{"formula": "NaLi3S6", "sg": "Cm, no. 8", "xc": "rSCAN", "remark": "doubtful: it includes the strain energy of another functional's geometry", "mixing energy relative to Na2S3 and Li2S3 in the Cmc21 structure [meV atom⁻¹]": 3.934}